Ta4Ti3 (P6/mmm) by HSE → mean density of states in a window of roughly ±0.2 eV centred on E<sub>F</sub> 0.932 states/eV per atom
GaAl<sub>2</sub>BP<sub>4</sub> (Amm2) by MS0 → calculated E<sub>g</sub> 1.58 eV
Sc2CoIn (P4/mmm), -1.5% biaxial strain in the (100) plane, other dimensions held by HSE → minimum optical phonon frequency ω<sub>min</sub> at the Γ point (imaginary modes negative) 128.7 cm^-1
Tl2LiYI6 (Fm-3m) by DFT-LDA → volume 36.4 Å3/atom
LaPrPt10 (Immm) by HISS → net spin moment 0.13 μB per atom
ScCo<sub>2</sub>Si<sub>2</sub> (I4/mmm) by SCAN → mean density of states in a window of roughly ±0.2 eV centred on E<sub>F</sub> 0.391 states/eV per atom
AuGeAs2 (C2/m), +1.5% biaxial strain in the (010) plane, other dimensions held by optB88-vdW → mean density of states in a window of roughly ±0.2 eV centred on E<sub>F</sub> 0.383 states/eV per atom, mean Fermi velocity ⟨v<sub>F</sub>⟩ 8.347 10⁵ m/s
SrMgGaGe2 (I-4m2) by optB86b-vdW → mean density of states in a window of roughly ±0.2 eV centred on E<sub>F</sub> 0.330 states/eV per atom
ScPdAs (F-43m) by HSE → electron effective mass m* 0.53 m0
V<sub>2</sub>Nb<sub>2</sub>CN<sub>3</sub> (Amm2) by MACE-MPA-0 (machine-learned potential) → volume 10.1 Å3/atom
BaAu2P2 (P21/m) by r²SCAN (remark: doubtful: this method may have relaxed the cell to another structure than the given one) → minimum optical phonon frequency ω<sub>min</sub> at the Γ point (imaginary modes negative) -96.66 cm^-1
Rh2Zr3Cd (Fmmm) by PET-MAD-S 1.6 (machine-learned potential) (remark: doubtful: it relaxed to a cell whose proportions differ from the given one's by over 8%) → bulk modulus K 117 GPa
beta-MoB (Cmcm), -0.8% biaxial strain in the (001) plane by rev-vdW-DF2 → mean density of states in a window of roughly ±0.2 eV centred on E<sub>F</sub> 0.441 states/eV per atom, mean Fermi velocity ⟨v<sub>F</sub>⟩ 5.910 10⁵ m/s, strain-induced change in total energy 2.594 meV/atom, average in-plane stress (σ<sub>xx</sub> + σ<sub>yy</sub>)/2 (tensile > 0) -4.894 GPa
CaPtPb<sub>2</sub>O<sub>6</sub> (Cmmm), uniaxially strained by +4.5% along [100], zero transverse strain by r²SCAN → minimum optical phonon frequency ω<sub>min</sub> at the Γ point (imaginary modes negative) 44.53 cm^-1
Cd5SeTe4 (R3m), -3% biaxial strain in the (0001) plane by HSE → perpendicular strain ε<sub>⊥</sub> along the (0001) normal 2.417 %
low-cristobalite gallium phosphate by GGA-PBEsol (remark: without LO-TO splitting) → ω<sub>max</sub>(Γ) 1151 cm^-1